Calculated properties

According to mBJ, SrLu2O4 (Fd-3m) (on the lattice of CaLu2O4) has a calculated bandgap energy of 5.61 eV.
At the GW (G₀W₀@PBEsol) level, TiAs2O6Cl2 (P-3) shows a calculated bandgap energy of 5.31 eV.